{"compound": "α-cristobalite SiO2(101) with 4.9 single silanols per nm²", "system": "reaction O-SiCl3* + OH → O-SiCl2(OH)* + Cl (ligand's substitution by a radical; following O-H* + SiCl4 → O-SiCl3* + HCl; the grafted Si is bonded to one O of the surface), 1.63 nm² cell", "method": "HSE06-D3(BJ)//r2SCAN+rVV10", "remark": "not checked against measurements", "binding energy of the reactant to the surface (negative if bound) [eV]": -0.07, "net energy change from isolated reactants to isolated products [eV]": -0.86, "reaction energy ΔE at the best site sampled, with reactants and products at infinite separation [eV]": -1.11, "reaction energy from isolated reactants to adsorbed products (before desorption) [eV]": -1.17, "energy change on desorption of the product molecule (adsorbed → gas) [eV]": 0.31}